Formula & Symmetry & System & Method & Remark & Result \\
\hline
the reaction CH2CC* → CH2* + C2* on Si/Ti-terminated Ti5Si3(0001) & - & - & harmonic transition-state theory on optB88-vdW//rev-vdW-DF2 & the same calculation in rev-vdW-DF2 missed its lab check on barriers; the program warned about an electronic state & log10 of the forward rate constant in s⁻¹ (200 °C) 2.6; log10 of the forward rate constant in s⁻¹ (300 °C) 4.4; log10 of the forward rate constant in s⁻¹ (400 °C) 5.7 \\
rhodium silicide & Pnma & Li incorporated on the Rh sublattice (LiRh), Δμi ≤ 0 and vacancy E_f ≥ 0 as the only bounds on the rich limits, no limits from other compounds & PBEsol on r2SCAN geometries & not checked against measurements & solution energy (Rh-rich, Li from bulk Li) 1.65 eV; solution energy (Si-rich, Li from bulk Li) -0.12 eV \\
hydroxyl-covered monoclinic ZrO₂(001) with 7.5 bridged OH groups per nm² & - & band of the Si-O stretch of O bonded to Si and two Zr (mixed with the skeletal bend at Si bonded to three C and O; one mode per cell) at the reacting site after the step O-H* + SiMe3(NMe2) → O-SiMe3* + HNMe2, 1.1 nm² supercell & DFT (PBEsol) & not checked against measurements; the product may have lower forms; rough, from few k-points & infrared intensity (per cell, summed over both in-plane directions) 100 km/mol \\
polar orthorhombic (Pca21) ZrO2 with Mg on 6.25% of the cation sites and Nb on 12.5% of the cation sites & - & stress-free, one quasi-random Zr26Nb4Mg2O64 cell, uniform polarization reversal with the polar and spacer layers swapping roles & r2SCAN+rVV10 & - & mean travel of the anions relative to the cations 0.552 Å; effective charge of an anion over its travel -1.99 e \\
Si vacancy defect near the (001) Si/Si₂N₂O interface & - & 5.2 Å on the Si side of interface 1, site bonded to 4 Si atoms & r2SCAN meta-GGA & one site in one model; shallow levels aren't counted; a nearby site is lower; a lower state of another sort isn't counted & stable charge with the Fermi level at the VBM of Si 0.00 e; stable charge with the Fermi level at the CBM of Si -1 e \\
sapphire (alumina) & - & Mg–C defect pair (MgAl–CO), charge -1, spin 1, about C1 symmetry, nucleus: Al with 5 O at 1.85 to 1.99 Å and 1 C at 2.07 Å, 2.07 Å from the atom with the most spin & r2SCAN on HSE06 geometries & - & quadrupole coupling eQVzz/h of ²⁷Al -3.73 MHz; net spin on the atom (in its Voronoi cell) 0.059 electrons \\
gaseous VH(OEt)3⁻ & - & triplet, anion of: triethoxohydridovanadium & r2SCAN-D4//ωB97X-D3(BJ) & the singlet is spin-contaminated, so the true gap is probably about twice this & electronic energy of the singlet relative to the triplet 0.56 eV \\
gas-phase formation of MoO₂(PH₂)Br and HBr from MoO₂Br₂ and PH₃ by protonolysis & - & - & CCSD(T)//ωB97X-D3(BJ) & the same calculation in ωB97M-V missed its lab check on activation energies; its basis overbinds saddles with such heavy atoms, so the barrier is probably too low & activation enthalpy at 298 K (from separated reactants, singlet path) 117.1 kJ/mol \\
tetragonal (P42/nmc) HfO2 with Y on 12.5% of the cation sites and compensating vacancies on 3.12% of the O sites & - & clamped to the polar phase's (111) plane at -2% biaxial strain, in its own lowest orientation, one quasi-random Hf28Y4O62 cell & r2SCAN+rVV10 & the tetragonal cell is distorted, and is tetragonal only on average & mean Born effective charge of Y 3.95 e; mean Born effective charge of Hf 5.20 e; mean Born effective charge of O -2.60 e \\
3C-silicon carbide & - & Sc incorporated on the Si sublattice (ScSi), total magnetic moment 1 μB for q = 0 and 0 μB for q = -1 & HISS & - & mass-weighted displacement ΔQ between the charge states (0/-1) 1.19 amu^½ Å; largest displacement of an atom between the charge states (0/-1) 0.16 Å \\
gaseous Ge(O)Me2 & - & name: dimethyloxogermanium & binary-encounter-Bethe (BEB) theory on G0W0 levels//ωB97X-D3(BJ) & not checked against measurements & total electron-impact ionization cross section at 70 eV 11.5 Å²; total electron-impact ionization cross section at 100 eV 11.2 Å²; total electron-impact ionization cross section at 200 eV 8.84 Å²; total electron-impact ionization cross section at 500 eV 5.17 Å²; total electron-impact ionization cross section at 1000 eV 3.13 Å² \\
amorphous In-Ga-Zn-O (In:Ga:Zn = 4:1:1) & - & In atom (bonded to 5 O; 3.25 Å from the defect) at interstitial H (charge +1; as a hydroxyl; nearest metals Zn at 2.5 Å, In at 2.6 Å, In at 2.6 Å, In at 3.3 Å and Zn at 3.4 Å) & LAK on r2SCAN geometries & such values missed their lab check, which had only other elements; a learned potential made the glass & quadrupole coupling C_Q of ¹¹⁵In 152 MHz \\